* B2 IrGa: r2SCAN magnetic moment 0.00 μB/atom
* LiAgF2 (R-3m): r²SCAN+rVV10 magnetic moment 0.00 μB/atom
* Sr5(BO3)3Br (C2221): r2SCAN magnetic moment 0.00 μB/atom
* wulfenite (PbMoO4) (I41/a): r2SCAN magnetic moment 0.00 μB/atom
* Sr5CaO6 (C2/m): r2SCAN magnetic moment 0.00 μB/atom
* AlB2-type YB2: PBEsol magnetic moment 0.00 μB/atom
* ScMn2Ga5 (I4/mmm): r2SCAN magnetic moment 0.00 μB/atom
* orthorhombic GdAlO3: r2SCAN magnetic moment 0.00 μB/atom
* V8Mn2Fe (C2/m): r2SCAN magnetic moment 0.03 μB/atom
* V5Ge3B (P63/mcm): r2SCAN magnetic moment 0.00 μB/atom
* AsTe (Fm-3m): r2SCAN magnetic moment 0.00 μB/atom
* Mg4MnTe4Se (I-4): HSE06 (remark: the magnetic order is undecided) magnetic moment 0.00 μB/atom